Computed values

formula & symmetry & functional & theoretical band-gap energy [eV] \\
\hline
tetragonal CaHfPt$_{2}$ & P4/mmm, #123 & r2SCAN meta-GGA & 0.0 \\
PtP2O7 & P-1 & HSE06 hybrid DFT & 3.3 \\